DFT results

Task: estimate the r²SCAN result for an O atom (bonded to 1 In, 1 Ga and 1 Zn; 2.62 Å from the defect) at an O vacancy holding one H (charge +1; as H on metal; the missing O was bonded to 1 Ga and 2 Zn; nearest metals Zn at 1.9 Å, Zn at 2.1 Å, Ga at 2.1 Å, Zn at 2.8 Å and In at 3.3 Å) in InGaZnO₄ with an amorphous structure (remark: such values missed their lab check; a learned potential made the glass; includes a lasting rearrangement of the glass).
Answer: C_Q(¹⁷O) 4.96 MHz and asymmetry ηQ of the quadrupole coupling tensor 0.43